crystal & symmetry & case & theory & remark & result \\
\hline
Ta2TiC3 & Immm & - & r²SCAN & - & density of electronic states g(E) within roughly 0.2 eV on either side of the Fermi level 0.291 states/eV per atom; orientationally averaged unscreened plasma frequency 6.773 eV; ⟨ρλ⟩ (orientational average) 8.813 10⁻¹⁶ Ω m² \\
yttrium platinum phosphide YPtP & P$\bar{6}$m2 & - & WC & - & basal-plane ρλ 21.04 10⁻¹⁶ Ω m²; product of resistivity and electron mean free path along the c direction 13.95 10⁻¹⁶ Ω m² \\
copper iron chloride Cu$_2$FeCl$_4$ & I$\bar{4}$2m & - & BEEF-vdW & - & net spin moment 0.00 μ_B/atom \\
Cu$_2$B$_2$S$_3$Se & C2 & (001)-plane biaxial strain: +1% & GGA-PBEsol & - & calculated minimum direct energy gap 1.480 eV \\
Ti-Pd compound Ti$_3$Pd$_5$ & P4/mmm & (110)-plane biaxial strain: +1.6% & MEAM (force field) & - & lowest optical phonon frequency at Γ (imaginary shown as negative) 73.73 1/cm \\
calcium zirconium phosphide CaZrP$_2$ & R$\bar{3}$m & - & DFT-LDA & - & lowest optical phonon frequency at Γ (imaginary shown as negative) 163.8 1/cm \\
cesium potassium selenide CsKSe & P4$_2$/mmc & at the lattice parameters of CsKS & HSE & - & calculated minimum direct energy gap 2.809 eV \\
VTe2 & P-3m1 & on the lattice of SnTe2 & HSE & - & calculated E$_{gap}$ 0.00 eV \\
ZnCAs$_2$ & R$\bar{3}$m & - & TASK & - & density of electronic states g(E) within roughly 0.2 eV on either side of the Fermi level 0.357 states/eV per atom; Fermi-surface average of v$_F$ 7.137 10⁵ m/s \\
lanthanum lithium sulfide La$_5$LiS$_8$ & I$\bar{4}$ & - & GGA-PBEsol & - & volume 22.5 Å³ per atom \\
ordered Mg$_{0.4}$Cd$_{0.6}$Se & R$\bar{3}$m & shear strain of +1.8% between the [1$\bar{1}$00] and [11$\bar{2}$0] directions & HSE & - & lowest optical phonon frequency at Γ (imaginary shown as negative) 36.89 1/cm \\
Au-Sn compound AuSn$_2$ & Pnnm & (010)-plane biaxial strain: +1.5% & PET-OMat-S (machine-learned potential) & doubtful: it relaxed to a cell whose proportions differ from the given one's by over 8% & E(ε) − E(0) 1.714 meV/atom; average in-plane normal stress (+ tensile, − compressive) 0.569 GPa \\